DFT results

vapor-phase ligand metathesis of BCl(CH₃)₂ with Al(CH₃)₃ giving B(CH₃)₃ and Al(CH₃)₂Cl by ωB97X-D3(BJ) → entropy of reaction at 298 K and 1 bar -5.7 J/(mol K), zero-point energy difference (products minus reactants) 3.6 kJ mol⁻¹
bare Au(111) following oxygen adsorption, 27.5 × 10¹⁴ cm⁻² O added, reaction 1/2 O2(g) → O(surface), lateral cell area of 0.87 nm² by rev-vdW-DF2//r2SCAN+rVV10 (remark: r2SCAN+rVV10 missed its lab check; a rebuilt layer, which a real surface needn't reach) → integral reaction energy at this coverage, averaged from zero coverage -0.13 eV, avg. reaction energy, initial coverage 20.6 nm⁻², final coverage as stated -0.02 eV
luzonite Ga₃AlAs₄ [P4̄3m, cubic], tin substituting for aluminum, ordered alloy, chemical potentials referenced to the elemental phases by HSE06 (remark: not checked against measurements) → energy of defect formation with the Fermi level at the gap centre 1.35 eV, stable charge state q at midgap E_F 1 e, formation energy in the +1 charge state with the Fermi level at the valence band maximum 0.51 eV
CHOH(ads) → COH(ads) + H(ads) on HfN(100) with mixed Hf/N termination by RPBE//rev-vdW-DF2 (remark: not checked against measurements) → reaction energy with each species adsorbed separately 0.50 eV
Ge DB (Ge_2Si back-bonded) near SiO₂/relaxed Si₀.₂₅Ge₀.₇₅(001), 0.5 Å into the Si0.25Ge0.75 from interface 2, total charge 0, reaction: Ge• + H2O → Ge-OH + H by LC-ωPBE (remark: one path at one site in one model; the released atom ends up bonded, not free; an end point may not be fully relaxed; not checked against measurements) → IS energy referenced to the separated reactants, neutral dangling bond and gas-phase H₂O -0.05 eV
HfO2 [Pca21], La on Hf's site next to La on Hf's site, charge -1, spin 1/2, about C1 symmetry, nucleus: La with 8 O at 2.21 to 3.02 Å, part of the defect, 4.72 Å from the atom with the most spin by HSE06 (remark: this charge is never the stable one; the defect's images may have set the spin's place; the electron may be partly the host's own) → spin-up minus spin-down electron count in the atom's Voronoi cell 0.009 electrons, local s-channel spin population (PAW-sphere projection) 0.001 electrons, N_p↑ − N_p↓ in the atom's PAW sphere 0.006 electrons, N_f↑ − N_f↓ in the atom's PAW sphere 0.001 electrons
CHC adsorbed on Ru(10-15) precovered with 8.9 O per nm², 1.35 nm² cell by RPBE//rev-vdW-DF2 (remark: the same calculation in rev-vdW-DF2 missed its lab check on clean surfaces; the layer rearranges into a higher form than its reference, and a lower one may exist; the search may have missed a lower arrangement of the layer) → formation energy referenced to gas-phase CH₄ and H₂ 3.06 eV, change in adsorbate binding energy from the clean surface (positive = weakened, negative = strengthened) 1.00 eV
oxygen-vacancy–hydrogen complex near the interface of an amorphous HfO₂ film on amorphous SiO₂, 2.0 Å into the a-HfO₂ from interface 1 by HISS (remark: one site in one model; the passivant doesn't stay bonded at the defect; a nearby site is lower; a lower state of another sort isn't counted; includes a wider rearrangement of the stack; the same calculation in HSE06 missed its lab check) → defect level (+3/+1) above E_V of a-HfO₂ 3.10 eV